{"compound": "Ru(0001), with a quarter layer of O in hcp hollows (2×2)", "system": "surface Ru atom (bonded to 9 Ru, and to S of the adsorbate; 1.2 Å below the adsorbate-free surface's top heavy atom) beside intact adsorbed PhSH, coverage 0.99 per nm²", "method": "RPBE ΔSCF on r²SCAN+rVV10 geometries", "remark": "its lab check passed, but had no case like this; at best metastable, as a reacted form is lower", "ruthenium 3d5/2 electron binding energy below the Fermi level after calibration against a single experimental peak [eV]": 279.67, "Ru 3d5/2 core-level shift with respect to the substrate line [eV]": -0.33}